| formula | symmetry | functional | shear modulus [GPa] | Young's modulus [GPa] |
|---|---|---|---|---|
| Pd<sub>2</sub>Cd<sub>3</sub> | C2/m | r²SCAN+rVV10 | 31 | 86 |
| MgBeAl4Si2N8 | Pm | r2SCAN | 132 | 326 |